We ran RPBE on Ta segregant at the N-terminated Cu(111)/TiN(111) coincidence interface (one solute atom per 0.66 nm², with TiN strained -2.4% and -2.4% to fit a 4:3 surface-cell match at 30° rotation) (remark: the same calculation in r2SCAN missed its lab check; an idealized interface, with no sites tried inside the TiN; the two sides sheared, so it depends on the coverage) and found that its ΔW_sep per solute atom (Rice-Wang), solute on the Cu fracture surface, negative for embrittlement is 2.67 eV.
We ran RPBE on interstitial N at the metastable form of the Σ5 (310)[001] symmetric tilt grain boundary in θ-CuAl2 (Γ = 1/0.91 atoms/nm²) (remark: not checked against measurements; a lower structure may exist) and found that its Rice-Wang change in cleavage work per impurity atom (negative when embrittling), impurity at its minimum-energy site on either cleaved surface is 0.00 eV.
When F at the Σ9 (221)[1-10] symmetric tilt grain boundary in bcc Mo (one solute atom per 0.89 nm²) is calculated with DFT-PBEsol (remark: only its sign in r2SCAN was checked against measurements), the Rice-Wang change in cleavage work per impurity atom (negative when embrittling), impurity at its minimum-energy site on either cleaved surface is -3.05 eV.
When C segregated at the Σ3 (111)[1-10] symmetric tilt grain boundary in fcc Ir (Γ = 1/0.77 atoms/nm²) is calculated with DFT-PBEsol (remark: only its sign in r2SCAN was checked against measurements), the Rice-Wang change in cleavage work per impurity atom (negative when embrittling), impurity at its minimum-energy site on either cleaved surface is -2.18 eV.
When Mn substituting for Si at the (110) twin boundary in MnP-type NiSi (one solute atom per 0.68 nm²) is calculated with DFT-PBEsol (remark: not checked against measurements; the fracture surfaces are metastable), the ΔW_sep per solute atom (Rice-Wang), as-cleaved solute site, negative for embrittlement is 0.31 eV.
We ran RPBE on P occupying Ru sites at the coincidence-lattice interface of RuAl(110) against Si-terminated SiC(111) of the 3C polytype (one solute atom per 1.64 nm², with SiC strained 0.8% and -1.3% to fit a 13:20 surface-cell match at 16.1° rotation) (remark: the same calculation in r2SCAN missed its lab check; an idealized interface, with no sites tried inside the SiC; includes a transfer of charge that parted faces wouldn't have) and found that its free-surface minus interface segregation energy per solute atom (Rice-Wang, negative = embrittling), with the solute on the SiC fracture surface is -1.80 eV.
When O segregated at the Σ3 (111)[1-10] symmetric tilt grain boundary in fcc Cu (Γ = 1/0.66 atoms/nm²) is calculated with RPBE (remark: only its sign in r2SCAN was checked against measurements), the Rice-Wang change in cleavage work per impurity atom (negative when embrittling), impurity at its minimum-energy site on either cleaved surface is -1.76 eV.
When Si substituting for Al at the metastable form of the coincidence interface of RuAl(110) with O-terminated α-quartz SiO2(0001) (one solute atom per 1.26 nm², with SiO2 strained 1.1% and -1% to fit a 10:6 surface-cell match at 0° rotation) is calculated with DFT-r2SCAN (remark: this method missed its lab check; an idealized interface, with no sites tried inside the SiO2; the partner has distorted; the clean interface may be only metastable; may not be fully relaxed; the host has moments that may be an artifact; the interface was relaxed in a higher electronic state; the conductor would break within itself first; the fracture surfaces are metastable; the bare oxygen-rich face may have a lower form), the free-surface minus interface segregation energy per solute atom (Rice-Wang, negative = embrittling), with the solute on the RuAl fracture surface is 0.18 eV and the ΔW_sep (solute on the RuAl fracture surface) is 0.02 J m-2.
When Ag at the Σ11 (113)[1-10] symmetric tilt grain boundary of fcc Rh (Γ = 1/0.84 atoms/nm²) is calculated with DFT-PBEsol (remark: only its sign in r2SCAN was checked against measurements), the ΔW_sep per solute atom (Rice-Wang), as-cleaved solute site, negative for embrittlement is -1.06 eV.
When S substituting for W at the (103)[010] symmetric tilt grain boundary in C11b WSi2 (one solute atom per 1.00 nm²) is calculated with DFT-r2SCAN (remark: not checked against measurements), the Rice-Wang change in cleavage work per impurity atom (negative when embrittling), impurity at its minimum-energy site on either cleaved surface is -5.51 eV, the areal change in separation energy caused by the solute, for the most favorable site on either fracture surface is -0.89 J m-2 and the segregation energy at the free surface for the solute in its preferred site on either fracture surface, zero at a substitutional site in bulk WSi2 (negative = segregates) is -6.79 eV.
When C at the (20-21)[1-210] symmetric tilt grain boundary in hcp Ru (one solute atom per 0.72 nm²) is calculated with DFT-r2SCAN (remark: only its sign was checked against measurements; the host has moments that may be an artifact), the ΔW_sep per solute atom (Rice-Wang), as-cleaved solute site, negative for embrittlement is -0.03 eV and the change in the Griffith work of interfacial separation due to the solute (solute left at the site where cleavage finds it) is -0.01 J m-2.
We ran DFT-r2SCAN on Cl at the coincidence interface of Cu(111) with cubic (3C) SiC(111) terminated by Si (one solute atom per 0.72 nm², with SiC strained -1.4% and -1.4% to fit a 13:9 surface-cell match at 13.9° rotation) (remark: this method missed its lab check; an idealized interface, with no sites tried inside the SiC; the conductor would break within itself first) and found that its ΔW_sep per solute atom (Rice-Wang), solute on the Cu fracture surface, negative for embrittlement is -2.25 eV and its solute-induced change in work of separation, with the solute on the Cu side after fracture is -0.50 J m-2.